Computed values

cubic FePd7 (Fm-3m, #225) was studied in LDA, where its net moment equals 0.61 μB per atom.

Ni3In (I4/mmm) was studied in PET-OMat-S (machine-learned potential), where its shear modulus (Hill average) equals 52.54 GPa, its Young's modulus (Hill average) equals 141.7 GPa, its elastic constant C11 equals 204.8 GPa, its elastic constant C12 equals 119.9 GPa, its elastic constant C13 equals 141.8 GPa and its elastic constant C33 equals 187.3 GPa.

tetragonal ZrTiAg2Si4 (P4mm, #99) was studied in PBEsol (remark: without LO-TO splitting), where its top optical phonon equals 331 cm⁻¹.

Within GFN1-xTB (tight binding), rhombohedral InGa3P2As2 (R3m, #160) (under +1.12% shear between [0001] and [1-100]) is found to have an energy relative to the unstrained cell of 0.250 meV/atom and a shear stress of 0.303 GPa.